[GGA-PBE] CdAl2HfO6 [P-3m1]: lattice constant a = 3.405 Å, lattice constant c = 11.45 Å, density = 6.365 g/cm³, mean distance to the nearest neighbour = 1.922 Å, shortest distance between two atoms = 1.712 Å
[vdW-DF-C09] ordered CdS0.25Se0.75 [P3m1], neutral sulfur vacancy defect, supercell size: 32 atoms: computed widest gap near the Fermi level = 1.182 eV, computed gap between filled and empty levels = 1.182 eV
[PET-OMat-S (machine-learned potential)] ordered GeS0.25Se0.25Te0.5 [Pm], neutral tellurium vacancy defect (site 1 of 2), relative to the pure elements, supercell of 32 atoms (remark: doubtful: it includes the strain energy of another functional's geometry): defect formation energy = 1.83 eV
[PET-MAD-S 1.6 (machine-learned potential)] ordered Ta0.5Nb0.5 [Pm-3m]: volume = 18.2 Å³ per atom
[r²SCAN+SOC] orthorhombic PdSn (001), 12.6 Å thick film (remark: doubtful: it includes the strain energy of another functional's geometry): surface energy = 1.07 J/m²
[GGA-PBEsol] LiCoOSe (11-20) [R3m], 6.3 Å thick film: computed band gap = 0.00 eV
[PBE+D3] α-CdSO4, nitrogen substituting for oxygen (site 3 of 3), substituted fraction x = 1/16: net spin moment of the cell = 1 μB, largest spin moment on one atom = 0.525 μB
[GGA-PBE] ScGaO3 [R3c], (11-20) surface, 5.2 Å film: surface energy = 1.16 J/m²
[GGA-PBE] MgO [Fm-3m], (110) surface, 7.5 Å film: electron affinity = 2.77 eV [observed: MgO (Fm-3m): electron affinity 1 eV]
[r²SCAN] wurtzite InN [P63mc], (10-10) surface, 9.2 Å film: mean distance to the nearest neighbour = 2.099 Å, distance between the film's outermost nuclei = 7.177 Å, shortest distance between two atoms = 2.045 Å
[GGA-PBE] CoAgAl (11-20) [P3m1], 5.6 Å thick film: surface energy = 1.15 J/m²
[PET-OMat-S (machine-learned potential)] NiCu2Al3 (10-10) [P-3m1], 14.3 Å thick film: surface energy = 1.33 J/m²